{"compound": "a-In-Zn-O (In:Zn = 1:2) containing an O_i defect", "system": "at a site where it rests at charge 0 as a peroxide ion, with O bonded to Zn at 1.94 Å, In at 2.29 Å, In at 2.55 Å, and O bonded to Zn at 1.99 Å, In at 2.18 Å", "method": "HSE06", "remark": "a learned potential made the glass; not checked against measurements, and a related check on crystals missed; one site in one model", "(0/2-) defect level above the top of the valence band [eV]": 1.10}
{"compound": "beta-Si3N4", "space_group": "P63/m, No. 176", "system": "C-P pair (CN–PSi), in its lowest form at each charge", "method": "r2SCAN", "remark": "its two charges lie on unlike sites or axes; not checked against measurements", "(+/0) defect level above the top of the valence band [eV]": 0.49, "linear pressure coefficient of ε(+1/0) − E_VBM [meV/GPa]": -5, "pressure dependence of the (+1/0) level depth below EC, d(EC − ET)/dP [meV/GPa]": 19}
{"compound": "AlN", "system": "Mg substituting for Al (MgAl), in its lowest form at each charge", "method": "DD-r²SCAN", "remark": "not checked against measurements", "(0/-) defect level above the top of the valence band [eV]": 1.16, "linear pressure coefficient of ε(0/-1) − E_VBM [meV/GPa]": -3, "pressure dependence of the (0/-1) level depth below EC, d(EC − ET)/dP [meV/GPa]": 47, "experimental value": "AlN (P63mc): defect level above the valence band 630 meV, or 0.63 eV (for Mg, acceptor activation energy)"}
{"compound": "cubic diamond (C)", "system": "F substitutional (FC), net spin 1 μB at charge +2 and 0 μB at charge +1", "method": "r2SCAN", "remark": "may be a broken-symmetry spin state; one charge would lose its carrier to a band; this method missed its lab check", "(2+/+) defect level above the top of the valence band [eV]": -0.23, "(2+/+) defect level below the bottom of the conduction band [eV]": 4.59}
{"compound": "4H-SiC", "system": "interstitial N (N(i)), net spin 0 μB at charge +1 and 1 μB at charge 0", "method": "HSE06", "(+/0) defect level above the top of the valence band [eV]": 0.96, "(+/0) defect level below the bottom of the conduction band [eV]": 2.18}
{"compound": "α-quartz SiO2", "space_group": "P3221, No. 154", "system": "O-site vacancy (VO), net spin 1 μB at charge +1 and 0 μB at charge 0, in a metastable form at charge 0", "method": "DD-r²SCAN", "remark": "one charge is never the lowest (negative U)", "(+/0) defect level above the top of the valence band [eV]": 6.91, "(+/0) defect level below the bottom of the conduction band [eV]": 3.67}
{"compound": "interstitial O in amorphous In-Ga oxide (In:Ga = 1:5)", "system": "at a site where it rests at charge 0 as a peroxide ion, with O bonded to Ga at 1.94 Å, Ga at 1.95 Å, and O bonded to Ga at 1.94 Å", "method": "HSE06", "remark": "a learned potential made the glass; not checked against measurements, and a related check on crystals missed; one site in one model; includes a lasting rearrangement of the glass", "(0/2-) defect level above the top of the valence band [eV]": 1.54}
{"compound": "HfO2", "space_group": "Pca21", "system": "F on O's site next to F on O's site, in its lowest form at each charge", "method": "DD-r²SCAN", "remark": "the pair may not be bound; not checked against measurements", "(2+/0) defect level above the top of the valence band [eV]": 5.67, "linear pressure coefficient of ε(+2/0) − E_VBM [meV/GPa]": 3, "pressure dependence of the (+2/0) level depth below EC, d(EC − ET)/dP [meV/GPa]": 8}
{"compound": "O interstitial in 1:1:4 (In:Ga:Zn) amorphous In-Ga-Zn oxide", "system": "at a site where it rests at charge 0 as a peroxide ion, with O bonded to Zn at 1.94 Å, Zn at 1.94 Å, In at 2.54 Å, and O bonded to In at 2.12 Å, Zn at 2.21 Å", "method": "HSE06 (relaxed in HSE06)", "remark": "a learned potential made the glass; not checked against measurements, and a related check on crystals missed; one site in one model", "(0/2-) defect level above the top of the valence band [eV]": 1.36}
{"compound": "GaAl7N8", "space_group": "Cm", "system": "Hf on Al's site, an ordered alloy, on the 4b site with 4 N neighbours at a mean 1.89 Å", "method": "HSE06", "remark": "spin-orbit coupling matters here, and is left out; less sure for a partly filled d or f shell; a charge may not be stable; a lower state may be missing; the host's gap may be too narrow; this method missed its lab check", "(0/2-) defect level above the top of the valence band [eV]": 5.22, "(0/2-) defect level below the bottom of the conduction band [eV]": 0.00}
{"compound": "B-Ta2O5", "system": "Er substituting for Ta (ErTa)", "method": "r²SCAN with HSE06 band edges + a polaron self-interaction correction", "remark": "a charge may not be stable; the host's gap is unsure; the carriers probably lie mostly on the host's atoms; 4f levels left out", "(-/2-) defect level above the top of the valence band [eV]": 1.18, "(-/2-) defect level below the bottom of the conduction band [eV]": 3.56}
{"compound": "free-standing 2H-MoS2 monolayer with Co at the Mo site", "method": "r²SCAN+rVV10", "remark": "such values missed their lab check", "(0/-) defect level above the top of the valence band [eV]": 1.26, "(0/-) defect level below the bottom of the conduction band [eV]": 0.50, "ε(0/-1) vs. vacuum [eV]": -4.90, "(-/2-) defect level above the top of the valence band [eV]": 2.12, "(-/2-) defect level below the bottom of the conduction band [eV]": -0.35, "ε(-1/-2) vs. vacuum [eV]": -4.04}
{"compound": "interstitial C inside the layer of free-standing monolayer InSe", "method": "rev-vdW-DF2", "remark": "such values missed their lab check", "(2+/+) defect level above the top of the valence band [eV]": -0.56, "(2+/+) defect level below the bottom of the conduction band [eV]": 2.03, "ε(+2/+1) vs. vacuum [eV]": -6.72, "(-/2-) defect level above the top of the valence band [eV]": 2.04, "(-/2-) defect level below the bottom of the conduction band [eV]": -0.57, "ε(-1/-2) vs. vacuum [eV]": -4.12}
{"compound": "O interstitial in 3:1:1 (In:Ga:Zn) amorphous In-Ga-Zn oxide", "system": "at a site where it rests at charge 0 as a peroxide ion, with O bonded to In at 2.26 Å, In at 2.29 Å, In at 2.31 Å, and O bonded to In at 2.27 Å, In at 2.28 Å", "method": "HSE06", "remark": "a learned potential made the glass; not checked against measurements, and a related check on crystals missed; one site in one model", "(0/2-) defect level above the top of the valence band [eV]": 1.82}
{"compound": "tetragonal ZrO2", "system": "Sb substituting for Zr (SbZr)", "method": "DD-RSH-CAM", "remark": "this method missed its lab check", "(+/-) defect level above the top of the valence band [eV]": 4.29, "(+/-) defect level below the bottom of the conduction band [eV]": 2.37}
{"compound": "substitutional Cl on the Bi site in freestanding BiOCl monolayer", "method": "r²SCAN+rVV10+SOC", "remark": "one charge is never the lowest in HSE06 (negative U); such values missed their lab check", "(0/-) defect level above the top of the valence band [eV]": 1.40, "(0/-) defect level below the bottom of the conduction band [eV]": 1.45, "ε(0/-1) vs. vacuum [eV]": -6.34}
{"compound": "ordered inverse spinel Zn2SnO4", "space_group": "P4122, No. 91", "system": "Hf substituting for Zn (HfZn), on the 4a site with 6 O neighbours at a mean 2.13 Å", "method": "DD-RSH-CAM + a hydrogenic model with r²SCAN's band mass", "remark": "spin-orbit coupling matters here, and is left out; less sure for a partly filled d or f shell; the host's gap may be too wide", "(2+/+) defect level above the top of the valence band [eV]": 4.67, "(2+/+) defect level below the bottom of the conduction band [eV]": 0.11, "(+/0) defect level above the top of the valence band [eV]": 4.75, "(+/0) defect level below the bottom of the conduction band [eV]": 0.03}
{"compound": "substitutional defect Si_S in an unsupported 1T-HfS2 sheet one monolayer thick", "method": "rev-vdW-DF2", "remark": "a shallow level, mostly set by the cell's size; depends on the cell's size; one charge is never the lowest in HSE06 (negative U); such values missed their lab check", "(2+/+) defect level above the top of the valence band [eV]": 0.66, "(2+/+) defect level below the bottom of the conduction band [eV]": 0.57, "ε(+2/+1) vs. vacuum [eV]": -5.86}
{"compound": "BN", "space_group": "F-43m, No. 216", "system": "interstitial H (H(i)), in its lowest form at each charge", "method": "HSE06", "remark": "not checked against measurements", "(0/-) defect level above the top of the valence band [eV]": 3.96, "linear pressure coefficient of ε(0/-1) − E_VBM [meV/GPa]": -3, "pressure dependence of the (0/-1) level depth below EC, d(EC − ET)/dP [meV/GPa]": 7}
{"compound": "InP", "system": "indium–phosphorus divacancy (VIn–VP), in its lowest form at each charge", "method": "r2SCAN", "(0/2-) defect level above the top of the valence band [eV]": 0.62, "linear pressure coefficient of ε(0/-2) − E_VBM [meV/GPa]": -91, "pressure dependence of the (0/-2) level depth below EC, d(EC − ET)/dP [meV/GPa]": 177}
{"compound": "GeSi3", "space_group": "P-4m2, No. 115", "system": "interstitial C (C(i)), an ordered alloy", "method": "DD-RSH-CAM", "remark": "a lower state may be missing; a charge may not be stable; this method missed its lab check", "(0/-) defect level above the top of the valence band [eV]": 0.86, "(0/-) defect level below the bottom of the conduction band [eV]": 0.03}
{"compound": "α-Al2O3", "space_group": "R-3c", "system": "N on O's site", "method": "r²SCAN with HSE06 band edges", "remark": "an unsure finite-size correction; the host's gap may be too narrow; this method missed its lab check", "(5+/4+) defect level above the top of the valence band [eV]": 1.06, "(5+/4+) defect level below the bottom of the conduction band [eV]": 7.05}
{"compound": "zinc-blende SiGe", "space_group": "F-43m, No. 216", "system": "Ga-vacancy pair (GaSi–VSi), an ordered alloy, net spin 0 μB at charge +1 and 1 μB at charge 0", "method": "DD-r²SCAN", "remark": "the same atoms are lower as another defect", "(+/0) defect level above the top of the valence band [eV]": 0.09, "(+/0) defect level below the bottom of the conduction band [eV]": 1.00}
{"compound": "free-standing 2H-WS2 monolayer with Si at the S site", "method": "dielectric-dependent range-separated hybrid r²SCAN", "remark": "such values missed their lab check", "(-/2-) defect level above the top of the valence band [eV]": 3.00, "(-/2-) defect level below the bottom of the conduction band [eV]": -0.07, "ε(-1/-2) vs. vacuum [eV]": -3.43}
{"compound": "wurtzite GaN", "space_group": "P63mc", "system": "Li on Ga's site", "method": "r²SCAN with HSE06 band edges + a polaron self-interaction correction", "remark": "may be too deep; the host's gap may be too narrow", "(-/2-) defect level above the top of the valence band [eV]": 1.31, "(-/2-) defect level below the bottom of the conduction band [eV]": 1.90}
{"compound": "orthorhombic Sb2Se3", "system": "In substituting for Sb (InSb), on the 4c site with 5 Se neighbours at a mean 2.84 Å", "method": "DD-RSH-CAM", "remark": "a charge may not be stable; a lower state may be missing", "(0/2-) defect level above the top of the valence band [eV]": 1.18, "(0/2-) defect level below the bottom of the conduction band [eV]": 0.22}
{"compound": "c-BAs", "system": "B-site vacancy (VB), net spin 3 μB at charge 0 and 2 μB at charge -1", "method": "HSE06", "remark": "the spin is unsure", "(0/-) defect level above the top of the valence band [eV]": 0.73, "(0/-) defect level below the bottom of the conduction band [eV]": 1.09}
{"compound": "beta-Ga2O3", "space_group": "C2/m", "system": "N on O's site, in its lowest form at each charge", "method": "r2SCAN", "remark": "its two charges lie on unlike sites or axes; not checked against measurements", "(0/-) defect level above the top of the valence band [eV]": 1.72, "linear pressure coefficient of ε(0/-1) − E_VBM [meV/GPa]": 11, "pressure dependence of the (0/-1) level depth below EC, d(EC − ET)/dP [meV/GPa]": 34, "experimental value": "Ga2O3 (β, C2/m): defect level above the valence band 0.165 eV (film, for N, acceptor)"}
{"compound": "InGaZnO4", "space_group": "P2/m, No. 10", "system": "Fe substituting for Ga (FeGa), with its cations ordered, in its lowest form at each charge", "method": "DD-r²SCAN", "remark": "not checked against measurements", "(+/0) defect level above the top of the valence band [eV]": 0.87, "linear pressure coefficient of ε(+1/0) − E_VBM [meV/GPa]": 5, "pressure dependence of the (+1/0) level depth below EC, d(EC − ET)/dP [meV/GPa]": 18}
{"compound": "additional Mo atom in organosilicate glass (SiCOH) with a 25% fraction of CH2 bridging groups", "system": "mean over cells' lowest sites", "method": "PBEsol on r²SCAN geometries", "remark": "not checked against measurements; the glass is a bond-switching model; this method may prefer other sites", "(+/0) defect level above the top of the valence band [eV]": 2.33}
{"compound": "interstitial Rh in amorphous Si3N4", "system": "mean over cells' lowest sites", "method": "HSE06 on r²SCAN geometries", "remark": "not checked against measurements; a learned potential made the glass; the guest binds to a flaw of the glass in some cells; charge or spin leaves the guest in some cells; an electronic state is unsure", "(3+/2+) defect level above the top of the valence band [eV]": 0.44}
{"compound": "Cr on W's site beside O on Se's site in free-standing monolayer 2H-WSe2", "method": "r²SCAN+rVV10+SOC", "remark": "such values missed their lab check", "(0/-) defect level above the top of the valence band [eV]": 0.97, "(0/-) defect level below the bottom of the conduction band [eV]": 0.44, "ε(0/-1) vs. vacuum [eV]": -4.12, "(-/2-) defect level above the top of the valence band [eV]": 2.11, "(-/2-) defect level below the bottom of the conduction band [eV]": -0.70, "ε(-1/-2) vs. vacuum [eV]": -2.98}